DFT results

α-cristobalite SiO2(101) with 4.9 Q3 silanols (single Si-OH) per nm², reaction O-AlMe2* + N2O → O-AlMe(OMe)* + N2 (oxidant's insertion; following O-H* + AlMe3 → O-AlMe2* + CH4; the grafted Al is bonded to one O and one OH of the surface), 1.63 nm² surface cell
functional: r2SCAN+rVV10
r(Al-O), bond formed, in the product geometry: 1.74 Å
r(C-O), bond formed, in the product geometry: 1.42 Å

α-phase Al2O3(0001) surface after hydroxylation, with an areal density of bridging OH of 15.3 nm⁻², reaction O-H* + (O)2AlEt* → (O)3Al* + C2H6 (later ligand exchange; following O-H* + AlEt3 → O-AlEt2* + C2H6 and then O-H* + O-AlEt2* → (O)2AlEt* + C2H6; the grafted Al is bonded to one Al, two O and one OH of the surface), 1.37 nm² surface cell
functional: r2SCAN+rVV10
r(Al-O), bond formed, in the product geometry: 1.69 Å

OH-covered wurtzite ZnO(0001) with 5.6 bridging OH groups per nm², reaction O-H* + AlCl3 → O-AlCl2* + HCl (first ligand exchange), 1.08 nm² surface cell
functional: r2SCAN+rVV10
remark: the polar slab has an unscreened field
r(Al-O), bond formed, in the product geometry: 1.79 Å

Cu2O(100) with bridging OH at an areal density of 5.6/nm², standing in for copper's native oxide, reaction O-H* + AlMe2(OiPr) → O-AlMe2* + iPrOH (AlMe2(OiPr) = isopropoxodimethylaluminium), 1.43 nm² supercell
functional: r2SCAN+rVV10
d_Al-O (new bond, product state): 1.77 Å

AlN(0001) with θ(NH2) = 0.75 and θ(NH3) = 0.25 per top-layer Al atom, reaction NH2* + AcOH → OAc* + NH3 (AcOH = acetic acid), 1.00 nm² supercell
functional: r2SCAN+rVV10
remark: the polar slab has an unscreened field
d_Al-O (new bond, product state): 1.84 Å